DFT results

Crystal	Space group	System	lab value	Functional	Remark	Result
bare wurtzite ZnO(10-10)	-	ordered monolayer of the phosphonic acid C11H23O3P (R-PO(OH)2 → RPO3H* + H*, R = undec-10-enyl, H* on a surface anion), 2.98 molecules per nm², 1 per cell	-	rev-vdW-DF2	this kind of calculation missed its lab check; such tilts were far too large	polar angle of the tail axis measured from the substrate normal 55 degrees
reaction Rh(C2H4)2(Cp)* → Rh(C2H4)(Cp)* + C2H4* on Rh(111) precovered with 5.1 O per nm²	-	cell cross-section 1.57 nm^2	-	optB88-vdW//rev-vdW-DF2	the same calculation in rev-vdW-DF2 missed its lab check on clean surfaces' barriers; only an estimate, as no saddle converged	energy barrier for the surface reaction from the adsorbed initial state 1.46 eV; ΔETS relative to the clean surface (gas-phase reference for both) -0.15 eV
C	Fd-3m	substitutional Pt (PtC), most favourable atomic arrangement for each defect charge	-	r²SCAN	the spin is unsure	E(-1/0) - E_VBM 3.22 eV; d(ET − EV)/dp, 0/-1 level 5 meV/GPa; pressure coefficient of EC − ε(0/-1) 0 meV/GPa
zinc-blende CdTe	F-43m	P-P pair (PTe–PTe), charge +2, C1 symmetry, local vibrational mode: the 3rd highest of 7 found about its light atoms, shared by the defect's P and P	-	r²SCAN	-	harmonic vibrational frequency 308 cm^-1; harmonic wavenumber for a supercell of 64 lattice sites with single-k-point sampling 314 cm^-1
Ru₂Al₃	I4/mmm	isolated 1.31 nm thick (110) slab, 6-layer slab	-	r²SCAN	not checked against measurements	E − E_bulk per atom at 0 K 0.289 eV/atom; energy relative to bulk, normalised to the nominal surface area (T = 0 K) 2.24 J m-2
ordered Ga₀.₂₅Al₀.₇₅P	P-43m	Ce dopant on an Al site (CeAl), alloy with ordered site occupancies, growth conditions best suited to forming the defect, μ_Ce − μ_Ce(elemental) = -2.51 eV, μ_Al − μ_Al(elemental) = -0.44 eV	-	r2SCAN with HSE06 band edges	not checked against measurements	E_f(q = +1, EF = E_VBM) 2.25 eV; E_f(q = 0, EF = E_VBM) 2.90 eV; E_f(q = -1, EF = E_VBM) 5.51 eV; E_f(q = -2, EF = E_VBM) 8.38 eV; formation energy with the Fermi level at midgap 2.90 eV
anatase TiO2	I41/amd	Mg on Ti's site, net spin 1 μB at charge -1 and 0 μB at charge -2	-	r²SCAN	one charge is never the lowest (negative U); such energies were too low in their lab check	classical (Franck-Condon) emission energy for radiative electron capture at charge -1 1.04 eV
Ir	Fm-3m	(110) surface, reconstruction not included	Ir (phase not stated): work function = 5.42 eV ((110) face, recommended literature value)	PBEsol	not checked against measurements	electron work function 5.04 eV
wurtzite AlN	P6₃mc	Ir dopant on an Al site (IrAl), charge 0, spin 1, about C3v symmetry, nucleus: Al with 4 N at 1.89 to 1.90 Å, 5.4 Å from the atom with the most spin, mean of 3 alike	-	PBEsol on HSE06 geometries	the isotropic part lacks core polarization	isotropic hyperfine parameter a for ²⁷Al 0.68 MHz; b(²⁷Al) = (A∥ − A_iso)/2 0.12 MHz
GaN	P6₃mc	Ga-site Zn at a c-type TSD, Burgers vector b = [0001], ξ ∥ [0001], most stable core structure found, defect spacing of 10.4 Å along the dislocation line	-	r²SCAN	not checked against measurements	Fermi level above the bulk VBM at which the defect at the core changes between charge states +1 and -1 1.37 eV; ε(0/-1) − E_VBM in the bulk 0.17 eV
germanium vacancy close to the interface between SiO₂ and Si₀.₅Ge₀.₅(001) strained to the Si lattice constant	-	EF at the VBM of Si₀.₅Ge₀.₅, vs. Ge, 2.1 Å into the Si₀.₅Ge₀.₅ from interface 1, site bonded to 2 Ge + 2 Si	-	r²SCAN	one site in one model; the defect moves or rebonds away from this site; its rebonding leaves an atom further out short of a bond; not checked against measurements	formation energy (q = -2) 2.10 eV
cubic Y₂O₃	-	O-Zr pair (Oᵢ–Zr_Y), charge -1, C1 symmetry, local vibrational mode: the 2nd highest of 3	-	HSE06 at r2SCAN's lattice	its lab check passed, but had no case like this; may lie within the host's longitudinal optical band	harmonic vibrational frequency 635 cm^-1
bare, unpassivated (001) surface of the monoclinic polymorph of HfO₂	-	C atom (bonded to 2 C and O) of intact adsorbed hexafluoroacetylacetone (enol), 0.95 nm⁻² coverage	-	r2SCAN ΔSCF on r2SCAN+rVV10 geometries	its lab check passed, but had no case like this; the surface is metastable, as it has a lower form; at best metastable, as a reacted form is lower; a bond of the surface opens	C 1s binding energy (referenced to the vacuum level of the adsorbate-free surface, calibrated to one measured line) 292.56 eV
InGaZnO₄	P2/m	O-O pair (Oᵢ–Oᵢ), no cation disorder, net spin moment per supercell 1 μB in charge state +1 and 0 μB in charge state 0	-	HSE06 + one-dimensional multiphonon theory	one charge is never the lowest (negative U); the pair isn't bound at some charges; one vibration describes it poorly; from an extrapolated curve; such values missed their lab check badly, and real capture can be far faster	hole capture cross section by direct multiphonon emission at room temperature for the defect in charge state 0 7.6e-16 cm²; hole capture cross section by direct multiphonon emission at 150 K for the defect in charge state 0 6.3e-16 cm²; hole capture cross section by direct multiphonon emission at 450 K for the defect in charge state 0 8.4e-16 cm²; nonradiative hole capture coefficient at room temperature, direct multiphonon emission, for a centre initially in charge state 0 6.2e-09 cm³/s; local Arrhenius activation energy of the cross-section for capturing a hole at charge 0, near 300 K 0.01 eV
AlAs (F-43m) with 6.25% of the As atoms replaced by S (1.4×10²¹ cm⁻³)	-	periodic dopants in the neutral charge state, lattice vectors of the r2SCAN-relaxed undoped host, spin-orbit effects omitted	-	HSE06 on r2SCAN geometries	this method missed its lab check	Fermi energy EF above the valence-band maximum (VBM) 2.590 eV; electron conductivity effective mass 0.418 m₀; ωp (unscreened) 2.12 eV
non-crystalline In–Ga–Zn oxide with [In]:[Ga]:[Zn] = 1:2:1	-	Zn atom (neighbours O at 1.83, 1.86 and 1.90 Å; nearest metal Ga at 3.10 Å; 2.39 Å from the defect) at an O vacancy (charge +2; the missing O was bonded to 1 In, 1 Ga and 1 Zn; nearest metals Zn at 2.4 Å, Ga at 2.8 Å, In at 2.9 Å, Ga at 3.1 Å and Ga at 3.2 Å)	-	r²SCAN	such values missed their lab check; a learned potential made the glass	C_Q(⁶⁷Zn) 59.3 MHz; quadrupole asymmetry parameter η 0.27